| crystal | space group | case | method | result | experiment |
|---|---|---|---|---|---|
| tetragonal Ga2AlAs2Sb(100) surface | I-4m2 | 4.2 Å film | HSE06@PBE | ionization potential (IP) 5.32 eV | - |
| rhombohedral In2PAs(11-20) surface | R3m | 6.4 Å film | DFT-HSE06 | calculated bandgap energy 1.15 eV | - |
| Sc5InN6 | C2/m | - | DFT-PBEsol | m_e* 0.31 mₑ | - |
| rhombohedral NaLiTa2O6 | R3 | neutral Li vacancy defect (Vac(Li)), 40-atom cell | DFT-r2SCAN | calculated width of the largest electronic gap close to E_F 3.513 eV; calculated E_LUMO − E_HOMO 0.000 eV | - |
| CoB | - | (100) film, about 8 Å thick, with Ni for the outermost Co | DFT (LDA) | DOS near E_F (about ±0.2 eV) 0.433 states/eV per atom | - |
| tetragonal YTiGe(100) surface | P4/nmm | 8.0 Å film | DFT-r2SCAN | calculated bandgap energy 0.00 eV | - |
| rhombohedral Zn3SSe2 | R3 | - | DFT-PBEsol | volume per atom 21.3 A^3/atom | - |
| cubic boron nitride (BN) | F-43m | (110) surface, 5.1 Å film | HSE06@PBE | calculated bandgap energy 4.11 eV | bulk BN (zincblende, F-43m): band gap 6.4 eV (300 K) |